## tin in silicon (001) strained by +2% and exposed to bromine at Δμ = −0.48 eV
r2SCAN results
excess surface free energy per unit area: 0.793 J/m^2
clearing chemical potential: -1.11 eV
mean surface stress: 0.0902 N/m
distance to the nearest phase boundary: 0.60 eV